Computed values

clean Si(001)-2×1, strained by +1.5% in its plane, neutral S atom on Si's site, 2.44 nm² cell; r²SCAN+rVV10 (remark: includes a rearrangement of the surface; its electronic state is in doubt; the reference's carrier lies at the surface, so it depends on that one's depth); average S–host bond length, third atomic layer, between dimer rows: 2.37 angstrom